hydrogen interstitial in low-density a-InGaZnO₄ with a density of 5.53 g cm⁻³, Δμ = 0 relative to ½H₂, E_F = CBM, sample 7 with 168 atoms / hybrid DFT (HSE06) (remark: a learned potential made the glass; not checked against measurements) / lowest defect formation energy over all sites, charge state +1 -0.98 eV / minimum E_form over sites (q = -1, non-hydride structures omitted at q = -1) 0.09 eV
H at an interstitial site in amorphous In-Ga oxide (In:Ga = 3:1 at. ratio), Δμ = 0 relative to ½H₂, E_F = CBM, sample 7 with 180 atoms / HSE06 (relaxed in HSE06) (remark: a learned potential made the glass; not checked against measurements) / lowest defect formation energy over all sites, charge state +1 -1.25 eV / minimum E_form over sites (q = -1, non-hydride structures omitted at q = -1) 1.00 eV
hydrogen interstitial defect in amorphous In-Ga-Zn oxide of metal composition In:Ga:Zn = 1:1:2, Δμ = 0 relative to ½H₂, E_F = CBM, sample 7 with 162 atoms / DD-PBE0 (remark: a learned potential made the glass; not checked against measurements) / minimum E_form over sites (q = -1, non-hydride structures omitted at q = -1) 0.10 eV
O vacancy in amorphous In–Ga–Zn–O with a cation ratio In:Ga:Zn of 1:3:6, Δμ = 0 relative to ½O₂, E_F = CBM, sample 4 with 154 atoms / HISS (remark: a learned potential made the glass; not checked against measurements; corrected for the glass's own relaxation) / lowest defect formation energy over all sites, charge state +2 3.80 eV